A (10-10)-oriented surface of Mg6S3Te2Se (P31m, no. 157) (6.4 Å thick) was studied in LDA (remark: doubtful: it includes the strain energy of another functional's geometry), where its surface energy σ equals 0.52 J/m².
Y2Sc3Al2InN8 (Pmm2, no. 25) was studied in PET-OMat-S (machine-learned potential), where its E_f equals -1.30 eV/atom.
A (100)-oriented surface of WVO4 (Cmmm, no. 65) (13.3 Å thick) was studied in PBE, where its E_vac − EF equals 4.65 eV.
Se_S (next to 3 Re) in SnReS4 (P-6m2, no. 187) (1 out of 16) was studied in PBE+D3(BJ), where its substitutional energy equals 0.16 eV.